Computed values

SmCoGa (P4/nmm, No. 129) by PET-OMat-S (machine-learned potential) -> compression modulus 55 GPa
Hf4WN4 (I4/m, No. 87), (100)-plane biaxial strain: +2.4% by PBEsol -> electronic DOS in a window of about ±0.2 eV centered on the Fermi energy 0.197 states/eV per atom, ΔE vs. the undeformed cell 22.51 meV/atom, mean biaxial stress (tension positive) 12.02 GPa
Zr4Fe2IrRh (P4/mmm, No. 123) by PET-OMat-S (machine-learned potential) -> compression modulus 157 GPa
NaICl2 (P6_3/mmc, No. 194) by evGW@r2SCAN -> calculated E_g (direct) 5.069 eV
Na3VSSe3 (R3m, No. 160), at the lattice parameters of Ag3VSSe3 by PBEsol+DMFT -> calculated bandgap energy 1.60 eV
Na2ZnBr4 (Cmmm), +1% biaxial strain in the (001) plane by MGGAC -> electron effective mass 0.49 m_0
LaVMnP2 (I-4m2) by PET-OMat-S (machine-learned potential) -> elastic stiffness constant C44 46.93 GPa, ν_VRH 0.287, polycrystalline P-wave velocity 4.868 km/s, transverse acoustic velocity v_T in polycrystalline form 2.658 km/s, Debye temperature from elastic wave velocities 340.0 K
CsCl-type CoSi (Pm-3m), -1% uniaxial strain along [111] by PBEsol -> electronic DOS in a window of about ±0.2 eV centered on the Fermi energy 0.900 states/eV per atom, ⟨v_F⟩ 2.449 10⁵ m/s, DOS spin polarization near E_F -53.97 %, maximum atom-resolved spin moment 0.466 μB, ΔE vs. the undeformed cell 0.751 meV/atom, longitudinal stress in uniaxial tension (+) or compression (−) -2.230 GPa
scheelite-type LuVO4 (I4_1/a, No. 88), under biaxial strain of +1.6% in the (001) plane, other dimensions fixed by HSE06 -> calculated E_g (direct) 4.267 eV, reciprocal of the direction-averaged inverse hole effective mass 2.458 m_0, ΔE vs. the undeformed cell 6.699 meV/atom, mean biaxial stress (tension positive) 5.850 GPa [experiment: unstrained LuVO4 (I41/amd): band gap 3.8 eV (single crystal)]
LaPdSn2 (P4/nmm, No. 129) by PBEsol -> theoretical density 8.100 g/cm^3, average nearest-neighbor distance 2.968 angstrom, lattice parameter along the a axis 4.514 angstrom, length of lattice vector c 9.715 angstrom, ⟨d_NN⟩ (La site, 12-fold coordination) 3.303 angstrom
Li4CdN2 (C2/m, No. 12), (0001)-plane biaxial strain: -1.2% by HSE06+BSE -> median optical transition energy 4.145 eV
VWMoSe6 (P3m1, No. 156) by rVV10 -> calculated bandgap energy 0.00 eV
Co5Ge2Si3 (P2/m, No. 10) by r2SCAN+rVV10 (remark: doubtful: it includes the strain energy of another functional's geometry) -> formation energy -0.18 eV/atom
SnPtO4 (Cmmm), -0.75% biaxial strain in the (100) plane by rev-vdW-DF2 -> ΔE vs. the undeformed cell 2.505 meV/atom, mean biaxial stress (tension positive) -4.186 GPa
ZnIn2Se4 (P-42m) by mTASK -> reciprocal of the direction-averaged inverse hole effective mass 0.409 m_0
RaMnTeO6 (P312, No. 149), at 4 gigapascals by PBEsol -> (V − V_0)/V_0 -3.713 %
Ca3TeO6 (R-3, No. 148) by r2SCAN -> electron effective mass 0.53 m_0
PbSnSe2 (P4/mmm, No. 123), at the lattice parameters of PbSnS2 by r2SCAN -> calculated bandgap energy 0.00 eV
GaAlS3 (Cmc2_1, No. 36), (010)-plane biaxial strain: -0.75% by PBE0 -> calculated bandgap energy 4.37 eV
NbRuCo4 (F-43m, No. 216) by PBEsol -> net magnetization 0.99 Bohr magnetons per atom
CdAlSbSe (R3m, No. 160) by vdW-DF-cx -> compression modulus 51 GPa
Li3NbS2Se2 (Cmm2, No. 35) by RS-DDH -> calculated bandgap energy 4.40 eV
Cd2GeSiP4 (I-4, No. 82) by SevenNet-l3i5 (machine-learned potential) -> elastic stiffness constant C44 32.61 GPa, ν_VRH 0.325, polycrystalline P-wave velocity 4.888 km/s, transverse acoustic velocity v_T in polycrystalline form 2.491 km/s, Debye temperature from elastic wave velocities 294.4 K
SnZnSe2 (P3m1) by PET-OMAD-S+D3(BJ) (machine-learned potential) -> compression modulus 34 GPa